First-principles data

Crystal, System, Functional, Remark, "Total energy difference, heaped or upright configuration minus flat-lying configuration [eV]"
Zn_4 cluster on 1L-MoSe2, unreacted adsorbed state, PBEsol, the same calculation in r2SCAN+rVV10 missed its lab check, -0.13
Nb_5 cluster on the clean α-Al2O3(0001) surface, unreacted adsorbed state, r²SCAN+rVV10, this method missed its lab check; the flat form isn't level, 0.20
6-atom Zn cluster on TiN(111) terminated by a complete NH layer at the positions of the next N layer, unreacted adsorbed state, r²SCAN+rVV10, this method missed its lab check; an idealized termination, -0.57
a 2-atom Zn cluster on α-cristobalite SiO2(101) with 2.4 OSiMe3 and 2.4 OH per nm², unreacted with the surface, HSE06+D3(BJ)//r²SCAN+rVV10, the same calculation in r2SCAN+rVV10 missed its lab check; may include a change of the surface itself; an atom lies within the surface; the flat form isn't level, -0.02
3-atom Sb cluster on Ru(0001) covered by a full monolayer of H in fcc hollow sites, unreacted adsorbed state, RPBE, the same calculation in r2SCAN+rVV10 missed its lab check, 1.55
Ti_5 cluster on 1L-MoTe2, unreacted adsorbed state, r²SCAN+rVV10, this method missed its lab check; the flat form isn't level, -1.13
a 2-atom Sn cluster on monolayer 1T-SnS2, unreacted with the surface, r²SCAN+rVV10, this method missed its lab check, 1.15
Nb_5 adsorbed on pristine β-Si3N4(0001), unreacted adsorbed state, r²SCAN+rVV10, "this method missed its lab check; an atom lies within the surface; the surface is metastable, as it has a lower form; the flat form isn't level", 0.54
a 6-atom Co cluster on bare α-MoO3(010), unreacted with the surface, HSE06+D3(BJ)//r²SCAN+rVV10, the same calculation in r2SCAN+rVV10 missed its lab check; an atom lies within the surface; may include a change of the surface itself; the program warned about an electronic state; the flat form isn't level, 0.32
Nb_6 cluster adsorbed on bare tetragonal W2N(001) adopting the β-Mo2N structure, unreacted adsorbed state, r²SCAN+rVV10, "this method missed its lab check; a larger cell may hold a lower, longer shape; rests on an intact structure that is metastable against reacting with the surface; the slab's magnetism may be an artefact; the surface is metastable, as it has a lower form", 0.58
m-HfO2(-111)-supported Re_5 cluster (bare support), unreacted adsorbed state, rev-vdW-DF2, the same calculation in r2SCAN+rVV10 missed its lab check; the flat form isn't level, -1.85
a 2-atom Ir cluster on bare monoclinic WO3(001), unreacted with the surface, PBEsol, the same calculation in r2SCAN+rVV10 missed its lab check; an atom lies within the surface, 0.65
a 6-atom Mn cluster on bare wurtzite ZnO(10-10), unreacted with the surface, r²SCAN+rVV10, "this method missed its lab check; a larger cell may hold a lower, longer shape; the flat form isn't level", -0.02
"6-atom Mo nanocluster on the clean surface of hexagonal La2O3, (0001) orientation", unreacted adsorbed state, rev-vdW-DF2, the same calculation in r2SCAN+rVV10 missed its lab check; the flat form isn't level, -0.60
Bi ad-cluster of 5 atoms on Rh(111), unreacted adsorbed state, PBEsol, "the same calculation in r2SCAN+rVV10 missed its lab check; a larger cell may hold a lower, longer shape", 2.92
adsorbed aluminum cluster of 6 atoms on clean RuAl(110), unreacted adsorbed state, PBEsol, "the same calculation in r2SCAN+rVV10 missed its lab check; a larger cell may hold a lower, longer shape", 1.29